Computed values

r2SCAN meta-GGA run on kotulskite (PdTe) [P63/mmc], I substituting for Te, 1 in 16 finished: energy of substitution = 0.46 eV
HISS run on (112̄0) W₂RuNi₂Si₄ surface [P3m1, No. 156], 3.9 Å thick (remark: doubtful: it includes the strain energy of another functional's geometry) finished: surface energy γ = 2.01 J/m²
BEEF-vdW run on (100) Cs₂IrClBr₅ surface [I4mm, No. 107], 11.0 Å thick finished: magnetization M = 0.11 μ_B/atom
HSE06 hybrid DFT run on Rh₅Ni, thin (110)-oriented layer, t_film ≈ 8 Å, surface ∥ parent {100}_cubic finished: electron work function = 5.18 eV
r2SCAN meta-GGA run on Ru₂Co₂Cu₄Al₇Cd [Imm2, No. 44], middle pair finished: d_min(Cd–Cd) = 4.151 Å
r2SCAN meta-GGA run on Pd2AsSe [P21/c], (001) surface, 5.7 Å film (remark: doubtful: the average over energy may be far from the value at the Fermi level itself, and can even change the other way) finished: electronic density of states near the Fermi level (within about 0.2 eV) = 0.517 states/eV per atom
MACE-MPA-0 (machine-learned potential) run on CsAgSnCl6 [P312] finished: lowest optical-branch frequency at the BZ center (negative for an imaginary mode) = 19.79 1/cm
r2SCAN+rVV10 run on (110) Ga₂V₂O₇ surface [C2/m, No. 12], 14.6 Å thick finished: valence band maximum below the vacuum level = 4.70 eV
HSE06 hybrid DFT run on Mn4FeNi5 [P4/mmm] finished: magnetization M = 2.40 μ_B/atom
DFT (PBEsol) run on Ca₂AuN [Cmcm, No. 63], Bi_Au defect, 12.5% Bi doping (remark: doubtful: the moment doesn't fit the electron count, so bands are partly filled on this k-mesh) finished: calculated energy separation between the highest filled and lowest empty states = 0.000 eV
DFT-LDA run on (100) Bi₂Se₂Te surface [Immm, No. 71], 6.4 Å thick finished: electron work function = 5.32 eV
DFT-LDA run on BaIrGe [P2₁3, No. 198], Cs_Ba defect, 1 in every 8 substituted finished: electronic density of states near the Fermi level (within about 0.4 eV) = 0.619 states/eV per atom